First-principles data

Na3La2UTe6 [C2/m] / r²SCAN+rVV10 / electrons per atom (filled shells, La 5d) 1.8 / electrons per atom (filled shells, La 4f) 0.2 / band centre from the valence band top (filled shells, La 4f) -1.98 eV / electrons per atom (filled shells, U 6d) 2.0 / electrons per atom (filled shells, U 5f) 3.2 / band centre from the valence band top (filled shells, U 5f) -0.19 eV
LiY6Al5 [Cmmm] / r²SCAN / electrons per atom (filled shells, Y 4d) 2.2 / band centre from the Fermi level (filled shells, Y 4d) -1.74 eV / electrons per atom (filled shells, Al 3p) 2.3 / band centre from the Fermi level (filled shells, Al 3p) -1.88 eV
perovskite-type EuRh3B / r²SCAN / electrons per atom (filled shells, B 2p) 2.4 / band centre from the Fermi level (filled shells, B 2p) -4.05 eV
CaZn2Si2 [I4/mmm] / r²SCAN / electrons per atom (filled shells, Zn 3d) 10 / band centre from the Fermi level (filled shells, Zn 3d) -8.28 eV / electrons per atom (filled shells, Si 3p) 3.9 / band centre from the Fermi level (filled shells, Si 3p) -3.83 eV
Nb2GaSb3 [P-4m2] / r²SCAN / electrons per atom (filled shells, Nb 4d) 4.5 / band centre from the Fermi level (filled shells, Nb 4d) -2.49 eV / electrons per atom (filled shells, Ga 4s) 1.1 / band centre from the Fermi level (filled shells, Ga 4s) -7.18 eV / electrons per atom (filled shells, Ga 4p) 2.2 / electrons per atom (filled shells, Sb 5s) 1.5
Pd3Pt2Sn2 [C2/m] / r²SCAN / electrons per atom (filled shells, Pd 4d) 9.4 / band centre from the Fermi level (filled shells, Pd 4d) -2.88 eV / electrons per atom (filled shells, Pt 5d) 9.1 / band centre from the Fermi level (filled shells, Pt 5d) -3.27 eV / electrons per atom (filled shells, Sn 5s) 1.3 / band centre from the Fermi level (filled shells, Sn 5s) -8.45 eV
La4Al2O9 [P21/c] / r²SCAN / electrons per atom (filled shells, La 5d) 1.1 / band centre from the valence band top (filled shells, La 5d) -1.75 eV / electrons per atom (filled shells, La 4f) 0.2 / band centre from the valence band top (filled shells, La 4f) -0.81 eV / electrons per atom (filled shells, Al 3p) 0.7 / band centre from the valence band top (filled shells, Al 3p) -2.48 eV
ScZr14Nb [Amm2] / r²SCAN / electrons per atom (filled shells, Sc 3d) 1.8 / band centre from the Fermi level (filled shells, Sc 3d) -1.19 eV / electrons per atom (filled shells, Zr 4d) 3.1 / band centre from the Fermi level (filled shells, Zr 4d) -1.39 eV / electrons per atom (filled shells, Nb 4d) 4.4 / band centre from the Fermi level (filled shells, Nb 4d) -1.51 eV
BaRuF6 [P-1] / r²SCAN / electrons per atom (filled shells, Ba 5p) 6.0 / band centre from the valence band top (filled shells, Ba 5p) -11.49 eV / electrons per atom (filled shells, Ru 4d) 5.6 / band centre from the valence band top (filled shells, Ru 4d) -4.08 eV / electrons per atom (filled shells, F 2p) 5.6 / band centre from the valence band top (filled shells, F 2p) -4.78 eV
La3Rh2Au4 [C2/m] / r²SCAN / electrons per atom (filled shells, La 5d) 2.1 / band centre from the Fermi level (filled shells, La 5d) -2.74 eV / electrons per atom (filled shells, La 4f) 0.2 / band centre from the Fermi level (filled shells, La 4f) -2.15 eV / electrons per atom (filled shells, Rh 4d) 8.4 / band centre from the Fermi level (filled shells, Rh 4d) -1.99 eV
La6RuAu2 [P21/c] / r²SCAN / electrons per atom (filled shells, La 5d) 2.2 / band centre from the Fermi level (filled shells, La 5d) -1.50 eV / electrons per atom (filled shells, La 4f) 0.1 / band centre from the Fermi level (filled shells, La 4f) -1.69 eV / electrons per atom (filled shells, Ru 4d) 7.4 / band centre from the Fermi level (filled shells, Ru 4d) -2.46 eV
Y4Ni3FeO12 [P-1] / r²SCAN+U / electrons per atom (filled shells, Y 4d) 1.2 / band centre from the Fermi level (filled shells, Y 4d) -3.58 eV / electrons per atom (filled shells, Ni 3d) 8.1 / band centre from the Fermi level (filled shells, Ni 3d) -3.68 eV / electrons per atom (filled shells, Fe 3d) 5.6 / band centre from the Fermi level (filled shells, Fe 3d) -6.30 eV
Hf4CuIn [P4/mmm] / r²SCAN / electrons per atom (filled shells, Hf 5d) 3.1 / band centre from the Fermi level (filled shells, Hf 5d) -1.88 eV / electrons per atom (filled shells, Cu 3d) 9.6 / band centre from the Fermi level (filled shells, Cu 3d) -3.57 eV / electrons per atom (filled shells, In 5s) 1.1 / band centre from the Fermi level (filled shells, In 5s) -6.14 eV
KMnSnCl5 [C2/c] / r²SCAN+U+rVV10 / electrons per atom (filled shells, Sn 5p) 1.3 / electrons per atom (filled shells, Cl 3p) 5.6 / band centre from the valence band top (filled shells, Cl 3p) -2.91 eV
Ba2Pd5Ge4 [Fmmm] / r²SCAN / electrons per atom (filled shells, Ba 5p) 6.0 / band centre from the Fermi level (filled shells, Ba 5p) -13.86 eV / electrons per atom (filled shells, Pd 4d) 9.3 / band centre from the Fermi level (filled shells, Pd 4d) -3.43 eV / electrons per atom (filled shells, Ge 4s) 1.5 / band centre from the Fermi level (filled shells, Ge 4s) -8.91 eV
Ba2ZnSi2O7 [C2/c] / r²SCAN / electrons per atom (filled shells, O 2p) 5.3 / band centre from the valence band top (filled shells, O 2p) -2.23 eV
BaAl2Sb2 [R-3m] / r²SCAN+rVV10 / electrons per atom (filled shells, Ba 5p) 6.0 / band centre from the Fermi level (filled shells, Ba 5p) -14.56 eV / electrons per atom (filled shells, Al 3p) 2.0 / electrons per atom (filled shells, Sb 5s) 1.5 / band centre from the Fermi level (filled shells, Sb 5s) -10.02 eV / electrons per atom (filled shells, Sb 5p) 4.1
Ba3MgGe2O8 [P-3m1] / r²SCAN / electrons per atom (filled shells, Ba 5p) 5.9 / band centre from the valence band top (filled shells, Ba 5p) -10.23 eV / electrons per atom (filled shells, Ge 4s) 0.5 / band centre from the valence band top (filled shells, Ge 4s) -6.16 eV / electrons per atom (filled shells, Ge 4p) 1.0 / band centre from the valence band top (filled shells, Ge 4p) -3.20 eV
C11H10N2O2 [P21] / r²SCAN+rVV10 / electrons per atom (filled shells, C 2p) 2.7 / band centre from the valence band top (filled shells, C 2p) -4.59 eV / electrons per atom (filled shells, H 1s) 0.7 / band centre from the valence band top (filled shells, H 1s) -5.51 eV / electrons per atom (filled shells, O 2p) 4.7 / band centre from the valence band top (filled shells, O 2p) -2.96 eV
AgCrP2Se6 [C2] / r²SCAN+rVV10 / electrons per atom (filled shells, Ag 4d) 9.9 / band centre from the valence band top (filled shells, Ag 4d) -3.37 eV / electrons per atom (filled shells, Cr 3d) 4.7 / band centre from the valence band top (filled shells, Cr 3d) -2.41 eV / electrons per atom (filled shells, P 3p) 3.0 / electrons per atom (filled shells, Se 4p) 4.4
Ta3TeI4Cl3 [P3m1] / r²SCAN+rVV10 / electrons per atom (filled shells, Ta 5d) 3.8 / band centre from the valence band top (filled shells, Ta 5d) -2.38 eV / electrons per atom (filled shells, Te 5s) 1.8 / band centre from the valence band top (filled shells, Te 5s) -10.85 eV / electrons per atom (filled shells, Te 5p) 4.1 / band centre from the valence band top (filled shells, Te 5p) -2.51 eV
ScIr2Si [Cmcm] / r²SCAN / electrons per atom (filled shells, Sc 3d) 1.9 / band centre from the Fermi level (filled shells, Sc 3d) -2.33 eV / electrons per atom (filled shells, Ir 5d) 8.1 / band centre from the Fermi level (filled shells, Ir 5d) -3.09 eV / electrons per atom (filled shells, Si 3p) 2.8 / band centre from the Fermi level (filled shells, Si 3p) -4.75 eV
Gd4VO4Se4 [C2/m] / r²SCAN / electrons per atom (filled shells, Gd 5d) 1.4 / band centre from the valence band top (filled shells, Gd 5d) -3.39 eV / electrons per atom (filled shells, Gd 4f) 7.1 / band centre from the valence band top (filled shells, Gd 4f) -4.12 eV / electrons per atom (filled shells, V 3d) 3.3 / band centre from the valence band top (filled shells, V 3d) -2.76 eV
RbBa2Cr2Cl11 [I4/mmm] / r²SCAN+U+rVV10 / electrons per atom (filled shells, Rb 4p) 6.0 / band centre from the valence band top (filled shells, Rb 4p) -8.87 eV / electrons per atom (filled shells, Ba 5p) 6.0 / band centre from the valence band top (filled shells, Ba 5p) -11.00 eV / electrons per atom (filled shells, Cr 3d) 4.5 / band centre from the valence band top (filled shells, Cr 3d) -1.91 eV